Calculated properties

crystal; system; method; remark; result
pair of neutral Mg and Ni atoms in vacuum; collision: head-on, energy: CM frame, electronic state: lowest found; scalar-relativistic ωB97M-V; not checked against measurements; "classical turning point at 1 eV 1.860 Å; classical turning point at 3 eV 1.650 Å; classical turning point at 10 eV 1.364 Å; classical turning point at 30 eV 1.115 Å; classical turning point at 100 eV 0.870 Å; classical turning point at 300 eV 0.648 Å"
pair of neutral Al and Ru atoms in vacuum; collision: head-on, energy: CM frame, electronic state: lowest found; scalar-relativistic PBE0; not checked against measurements; "classical turning point at 1 eV 1.714 Å; classical turning point at 3 eV 1.627 Å; classical turning point at 10 eV 1.457 Å; classical turning point at 30 eV 1.244 Å; classical turning point at 100 eV 0.988 Å; classical turning point at 300 eV 0.748 Å"
an isolated pair of neutral Mg and Ru atoms; lowest electronic state found, head-on collision, by centre-of-mass energy; scalar-relativistic Hartree-Fock; not checked against measurements; "classical turning point at 1 eV 2.196 Å; classical turning point at 3 eV 1.919 Å; classical turning point at 10 eV 1.565 Å; classical turning point at 30 eV 1.278 Å; classical turning point at 100 eV 0.988 Å; classical turning point at 300 eV 0.733 Å"
pair of neutral Fe and Cu atoms in vacuum; collision: head-on, energy: CM frame, electronic state: lowest found; scalar-relativistic MP2; not checked against measurements; "classical turning point at 1 eV 1.751 Å; classical turning point at 3 eV 1.640 Å; classical turning point at 10 eV 1.434 Å; classical turning point at 30 eV 1.194 Å; classical turning point at 300 eV 0.727 Å; classical turning point at 1000 eV 0.525 Å"
an isolated pair of neutral Si and V atoms; lowest electronic state found, head-on collision, by centre-of-mass energy; scalar-relativistic Hartree-Fock; not checked against measurements; "classical turning point at 1000 eV 0.4407 Å; classical turning point at 3000 eV 0.2883 Å"
pair of neutral Ni and Hg atoms in vacuum; collision: head-on, energy: CM frame, electronic state: lowest found; scalar-relativistic CCSD(T); "not checked against measurements; less sure, as one determinant describes the pair poorly"; "classical turning point at 3 eV 1.907 Å; classical turning point at 10 eV 1.659 Å"
pair of neutral O and S atoms in vacuum; collision: head-on, energy: CM frame, electronic state: lowest found; scalar-relativistic CCSD(T); not checked against measurements; "classical turning point at 1 eV 1.148 Å; classical turning point at 3 eV 1.116 Å; classical turning point at 10 eV 1.035 Å; classical turning point at 30 eV 0.913 Å; classical turning point at 100 eV 0.736 Å; classical turning point at 300 eV 0.529 Å"
pair of neutral Sc and As atoms in vacuum; collision: head-on, energy: CM frame, electronic state: lowest found; scalar-relativistic MP2; "not checked against measurements; less sure, as one determinant describes the pair poorly"; classical turning point at 30 eV 1.304 Å
pair of neutral Mg and P atoms in vacuum; collision: head-on, energy: CM frame, electronic state: lowest found; scalar-relativistic r2SCAN; not checked against measurements; "classical turning point at 1 eV 1.869 Å; classical turning point at 3 eV 1.721 Å; classical turning point at 10 eV 1.460 Å; classical turning point at 30 eV 1.132 Å; classical turning point at 100 eV 0.816 Å; classical turning point at 300 eV 0.597 Å"
an isolated pair of neutral C and In atoms; lowest electronic state found, head-on collision, by centre-of-mass energy; scalar-relativistic MP2; not checked against measurements; "classical turning point at 1000 eV 0.4216 Å; classical turning point at 3000 eV 0.2695 Å"
pair of neutral Rb and Lu atoms in vacuum; collision: head-on, energy: CM frame, electronic state: lowest found; scalar-relativistic Hartree-Fock; not checked against measurements; "classical turning point at 1000 eV 0.683 Å; classical turning point at 3000 eV 0.505 Å"
pair of neutral Ge and Ir atoms in vacuum; collision: head-on, energy: CM frame, electronic state: lowest found; scalar-relativistic MP2; "not checked against measurements; lacks spin-orbit coupling, which matters here"; "classical turning point at 1 eV 1.696 Å; classical turning point at 3 eV 1.646 Å; classical turning point at 10 eV 1.531 Å; classical turning point at 30 eV 1.364 Å; classical turning point at 100 eV 1.132 Å; classical turning point at 300 eV 0.902 Å"